First-principles data

compound, system, theory, remark, Hf 4f7/2 binding energy shift relative to the substrate peak [eV], Hf 4f7/2 initial-state shift vs. the substrate line [eV], relaxation contribution to the Hf 4f7/2 chemical shift with respect to the substrate peak [eV]
"aminated m-HfO2(001) (3.8 μ-NH2 nm⁻², 3.8 μ-OH nm⁻²)", "surface Hf atom (bonded to 5 O and N, and to Cl of the adsorbate; 1.3 Å below the adsorbate-free surface's top heavy atom; one of 2 alike) beside intact adsorbed HfCl4, coverage 0.95 per nm²", r2SCAN ΔSCF on r2SCAN+rVV10 geometries, "its lab check passed, but had no case like this; the surface is metastable, as it has a lower form; less sure for a transition metal in a compound", -0.24, -0.36, 0.12